Computed values

optB88-vdW//r²SCAN+rVV10 run on bare W(110), reaction Si(nBu)(OH)3 → C4H11O3Si* + H* (by O-H scission; Si(nBu)(OH)3 = butyltrihydroxysilane), 1.13 nm² cell (remark: r2SCAN+rVV10 missed its lab check on barriers) finished: transition-state energy (relative to the separated reactants) = -1.25 eV
HSE06-D3(BJ)//r²SCAN+rVV10 run on amorphous HfO2 with 6.7 OH per nm², reaction O-H* + Hf(NMe2)4 → O-Hf(NMe2)3* + HNMe2 (Hf(NMe2)4 = tetrakis(dimethylamido)hafnium) at a full inhibitor layer of pyrrole (bound by pyrrole + OH* → C4H4N* + H2O; 3.3 per nm²), 1.19 nm² cell (remark: not checked against measurements; an unconfirmed saddle; one patch of a glass that a learned potential made) finished: transition-state energy (relative to the separated reactants) = -0.15 eV, activation barrier (from the adsorbed state) = 0.95 eV, shift of the transition-state energy by the inhibitor (inhibited less uninhibited surface, each at its best site) = 1.90 eV
rev-vdW-DF2//r²SCAN+rVV10 run on bare ruthenium(0001), reaction Ru(tmm)(CO)3 → Ru(tmm)(CO)2* + CO* (Ru(tmm)(CO)3 = tricarbonyl(trimethylenemethane)ruthenium) at a full inhibitor layer of benzenethiol (bound by PhSH → C6H5* + S* + ½ H2; 1.9 per nm²), less one molecule per cell,, 1.57 nm² cell (remark: not checked against measurements; from a constrained structure, not a true saddle) finished: transition-state energy (relative to the separated reactants) = -3.10 eV, activation barrier (from the adsorbed state) = 0.24 eV, shift of the transition-state energy by the inhibitor (inhibited less uninhibited surface, each at its best site) = 0.24 eV
r²SCAN+rVV10 run on a-SiO2 slab with 4.1 surface OH per nm², reaction O-[C4H12NSi]* + Ru(EtCp)(NC4H4) → O-Ru(NC4H4)* + [C4H12NSi]EtCp (Ru(EtCp)(NC4H4) = (ethylcyclopentadienyl)(pyrrolyl)ruthenium) at a full inhibitor layer of bis(dimethylamino)dimethylsilane (bound by SiMe2(NMe2)2 + H* → SiC4H12N* + C2H7N; 2.1 per nm²), less one molecule per cell,, 1.45 nm² cell (remark: not checked against measurements; from a constrained structure, not a true saddle; one patch of a glass that a learned potential made; the reference layer relaxed to a lower form; the slab has a lower form) finished: transition-state energy (relative to the separated reactants) = 3.88 eV, activation barrier (from the adsorbed state) = 4.90 eV
optB88-vdW//r²SCAN+rVV10 run on amorphous InGaZnO4 with 6.9 OH per nm², reaction MoO2Cl2 → MoO2Cl* + Cl* at a full inhibitor layer of aniline (bound by aniline + OH* → C6H6N* + H2O; 4.3 per nm²), less one molecule per cell,, 1.16 nm² cell (remark: not checked against measurements; one patch of a glass that a learned potential made; the slab has a lower form) finished: transition-state energy (relative to the separated reactants) = -0.01 eV, activation barrier (from the adsorbed state) = 1.09 eV, reaction energy (from the separated reactants to the adsorbed products) = -0.60 eV
rev-vdW-DF2//r²SCAN+rVV10 run on bare Mo(110), reaction Mo(NtBu)2(NMe2)2 → Mo(NtBu)(NMe2)2* + NtBu* (Mo(NtBu)2(NMe2)2 = bis(tert-butylimido)bis(dimethylamido)molybdenum) at a full inhibitor layer of pyridine (bound by pyridine → C5H4N* + ½ H2; 4.6 per nm²), less one molecule per cell,, 1.54 nm² cell (remark: not checked against measurements; from a constrained structure, not a true saddle; its electronic state is in doubt; the inhibitors move aside, over an unknown barrier) finished: transition-state energy (relative to the separated reactants) = 4.31 eV, activation barrier (from the adsorbed state) = 5.10 eV, shift of the transition-state energy by the inhibitor (inhibited less uninhibited surface, each at its best site) = 8.51 eV
rev-vdW-DF2 on r²SCAN+rVV10 geometries run on amorphous As2Se3, reaction As-Se + H2O → As-OH + H-Se of one molecule with one As-Se bond, mean over 3 typical bonds (remark: barely checked against measurements; a learned potential made the glass; probably about 0.2 eV too low, to judge by coupled cluster on molecules; at some sites the attacked bond doesn't fully break) finished: transition-state energy (relative to the free gas and the empty glass) = 1.20 eV, activation barrier (from the molecule's lowest state beside the bond) = 1.43 eV
r²SCAN+rVV10 run on a-Al2O3 slab with 7.2 surface OH per nm², reaction O-H* + Ru(EtCp)2 → O-Ru(EtCp)* + EtCpH (Ru(EtCp)2 = bis(ethylcyclopentadienyl)ruthenium) at a full inhibitor layer of butylphosphonic acid (bound by BuPO3H2 + OH* → PC4H10O3* + H2O; 5.4 per nm²), less one molecule per cell,, 1.11 nm² cell (remark: not checked against measurements; a structure isn't fully relaxed; from a constrained structure, not a true saddle; one patch of a glass that a learned potential made; the reference layer relaxed to a lower form; the slab has a lower form) finished: transition-state energy (relative to the separated reactants) = 5.26 eV, activation barrier (from the adsorbed state) = 6.11 eV, shift of the transition-state energy by the inhibitor (inhibited less uninhibited surface, each at its best site) = 4.39 eV